Calculated properties

| formula | symmetry | method | me* [m₀] |
|---|---|---|---|
| AuAsTe | Pca21 | r2SCAN+rVV10 | 0.27 |
| Ca3WO6 | R-3 | r²SCAN | 2.20 |
| Tl5AcSe4 | C2/m | r2SCAN+rVV10 | 0.33 |
| Ba(BF4)F | Amm2 | r²SCAN | 0.58 |
| K3Ac2ScS6 | C2/m | r2SCAN+rVV10 | 0.75 |
| C22H14O3 | P-1 | r2SCAN+rVV10 | 11.00 |
| HgPuV2O8 | C2/m | r²SCAN | 24.00 |
| NdOF | Pnma | r²SCAN | 1.60 |
| KHgScCl6 | P-31c | r2SCAN+rVV10 | 1.60 |
| Rb2PuCl5 | Pnma | r2SCAN+rVV10 | 8.30 |
| C12H16ClN | P21 | r2SCAN+rVV10 | 11.00 |
| Ba2Zr3S8 | C2/m | r2SCAN+rVV10 | 1.00 |
| AgGaP2O7 | P21/c | r²SCAN | 0.51 |
| Na2LiPaSe4 | P2/m | r2SCAN+rVV10 | 9.60 |
| LiP | P21/c | r²SCAN | 0.53 |
| Rb2NiS2 | Immm | r2SCAN+rVV10 | 1.20 |